Simulation summary

Ta2NbW2Mo2 [Amm2] by HSE06 hybrid DFT -> calculated energy band gap 0.00 eV